DFT results

Within HSE06 hybrid DFT, BaGeAs2O8 (space group C2/m) (-3% biaxial strain in the (001) plane, other dimensions held) is found to have a calculated lowest direct bandgap of 5.305 eV.
Within DFT (PBEsol), cubic MgScIrPb (space group F4̄3m, no. 216) (remark: doubtful: the gap is so narrow that the bands may be crossed or inverted) is found to have a calculated lowest direct bandgap of 0.277 eV.
Within HSE06 hybrid DFT, cubic Cd₆SnO₈ (space group Fm3̄m, no. 225) is found to have a calculated lowest direct bandgap of 1.443 eV.
Within HSE12s, Si (space group C2/m) (+2% uniaxial strain along [100], other dimensions held) is found to have a calculated lowest direct bandgap of 1.156 eV. Experiment gives unstrained Si (phase not stated) a smallest direct gap of 3.4 eV (4 K).
rhombohedral Sc₂YAl₂N₅ (space group R3m, no. 160) ((0001)-plane biaxial strain: +3%, cell clamped out of plane) was studied in DFT (PBEsol), where its calculated lowest direct bandgap equals 1.274 eV.
Within LDA (VWN), Rb2AuI (space group Fm-3m) is found to have a calculated lowest direct bandgap of 2.636 eV.
rhombohedral Al₄C₃ (under uniaxial strain of -1.2% in the [112̄0] direction) was studied in r2SCAN meta-GGA, where its calculated lowest direct bandgap equals 2.328 eV.
Zn2TiO4 (space group Imma) (on the lattice of Zn2HfO4) was studied in HSE12s+SOC, where its calculated lowest direct bandgap equals 3.988 eV. In experiments on unstrained Zn2TiO4 (cubic inverse spinel, Fd-3m), the optical gap is 3.56 eV (direct Tauc plot, phase assigned within multiphase powder, diffuse reflectance Tauc plot).